First-principles data

formula; space group; functional; remark; ΔHf [eV atom⁻¹]
InGaP2; P3m1; PBEsol; doubtful: it includes the strain energy of another functional's geometry; -0.26